crystal  method  remark  C-N distance in the transition state (breaking bond) [Å]  magnitude of the transition state's imaginary frequency (rigid slab) [cm-1]  net Bader charge on the adsorbate in the transition state [e]  zero-point correction to the forward barrier [eV]
CH₃NCH* → CH₃N* + CH* on Al/Sc-terminated Al₃Sc(111)  rev-vdW-DF2  -  2.02  456  -2.55  -0.10
surface reaction CN* → C* + N* over the Si-terminated (110) plane of Mo₃Si  rev-vdW-DF2  the barrier may be too low, as DFT didn't follow the whole path  2.17  201  -2.76  -0.04